Simulation summary

Crystal, Space group, Functional, Result
Ba2RhAgIn6, P-3m1, DFT-r2SCAN, interband imaginary permittivity ε″ at 3 eV 12; interband imaginary permittivity ε″ at 5 eV 4.4
orthorhombic YMg3Pd2, Immm, DFT-r2SCAN, interband imaginary permittivity ε″ at 0.5 eV 135; interband imaginary permittivity ε″ at 0.75 eV 74; interband imaginary permittivity ε″ at 1 eV 34; interband imaginary permittivity ε″ at 1.25 eV 24; interband imaginary permittivity ε″ at 1.5 eV 15; interband imaginary permittivity ε″ at 2 eV 13